{"compound": "Br₂CsGeI", "space_group": "Pm, #6", "system": "Br_I⁰, 30-atom cell, from the pure elements", "method": "PET-OMat-S+D3(BJ) (machine-learned potential)", "defect formation energy [eV]": -0.41}
{"compound": "Ni₂ScSi₂", "space_group": "I4/mmm, #139", "system": "v_Ni⁰, 25-atom cell", "method": "LDA", "remark": "doubtful: the average over energy may be far from the value at the Fermi level itself, and can even change the other way", "density of states within about 0.4 eV of the Fermi level [states/eV per atom]": 0.619}
{"compound": "zinc monoselenide", "space_group": "I-4m2, #119", "system": "v_Se⁰, under -1% of biaxial strain in the (001) plane, 32-atom cell, Se-rich", "method": "PW91", "remark": "doubtful: it includes the strain energy of another functional's geometry", "defect formation energy [eV]": 3.42}
{"compound": "dinickel boride", "space_group": "I4/mcm, #140", "system": "(101) face, 8.1 Å film", "method": "PBEsol", "remark": "doubtful: it includes the strain energy of another functional's geometry", "surface energy [J/m2]": 2.69}